DFT results

transition-state theory on optB88-vdW//r2SCAN+rVV10 gives RuO4 adsorbed on a full inhibitor layer of isopropanol (bound by iPrOH → C3H7O* + ½ H2; 5.0 per nm²) on TiN (100), bare (1.78 nm² of surface per supercell) (remark: not checked against measurements; with estimated vibrations) an Arrhenius E_des for intact molecular desorption at 250 °C of 4.11 eV, a log10 of the rate constant for non-dissociative desorption in s⁻¹ at 150 °C of -31.2, a log10 of the rate constant for non-dissociative desorption in s⁻¹ at 250 °C of -21.8 and a log10 of the rate constant for non-dissociative desorption in s⁻¹ at 350 °C of -15.4.
transition-state theory on ωB97M-V//r2SCAN+rVV10 gives pentanenitrile adsorbed on SiOCH, modeled as methylated amorphous SiO₂ with 2.8 Si-CH₃ and 1.4 OH per nm² (1.45 nm² of surface per supercell) (remark: not checked against measurements; one patch of a glass that a learned potential made; the slab may have a lower form) an Arrhenius E_des for intact molecular desorption at 250 °C of 0.84 eV, a log10 of the rate constant for non-dissociative desorption in s⁻¹ at 150 °C of 7.5, a log10 of the rate constant for non-dissociative desorption in s⁻¹ at 250 °C of 9.5, a log10 of the rate constant for non-dissociative desorption in s⁻¹ at 350 °C of 10.8 and a log10 of the rate constant for non-dissociative desorption in s⁻¹ at 450 °C of 11.7.
transition-state theory on r2SCAN+rVV10 predicts that bis(ethylcyclopentadienyl)ruthenium adsorbed on a full inhibitor layer of hexafluoroacetylacetone (enol) (bound by Hhfac + NH2* → C5HO2F6* + NH3; 1.7 per nm²), less one molecule per cell, on amorphous Si3N4 with 4.3 NH2 and 4.3 NH per nm² (1.16 nm² cell) (remark: not checked against measurements; one patch of a glass that a learned potential made; the slab has a lower form; with estimated vibrations) has an Arrhenius E_des for intact molecular desorption at 250 °C of 1.12 eV, a log10 of the pre-exponential factor for molecular desorption in s⁻¹ at 250 °C of 18.2, a log10 of the rate constant for non-dissociative desorption in s⁻¹ at 150 °C of 4.9, a log10 of the rate constant for non-dissociative desorption in s⁻¹ at 250 °C of 7.4 and a log10 of the rate constant for non-dissociative desorption in s⁻¹ at 350 °C of 9.2.
transition-state theory on HSE06-D3(BJ)//r2SCAN+rVV10 predicts that H2O adsorbed on a full inhibitor layer of (diethylamino)trimethylsilane (bound by SiMe3(NEt2) + H* → SiC3H9* + C4H11N; 2.5 per nm²) on amorphous HfO₂ with 6.7 OH/nm² (1.19 nm² of surface per supercell) (remark: r2SCAN+rVV10 missed its lab check on layers' densities and losses; one patch of a glass that a learned potential made) has an Arrhenius E_des for intact molecular desorption at 250 °C of 0.68 eV, a log10 of the rate constant for non-dissociative desorption in s⁻¹ at 150 °C of 7.8, a log10 of the rate constant for non-dissociative desorption in s⁻¹ at 250 °C of 9.3, a log10 of the rate constant for non-dissociative desorption in s⁻¹ at 350 °C of 10.4 and a log10 of the rate constant for non-dissociative desorption in s⁻¹ at 450 °C of 11.1.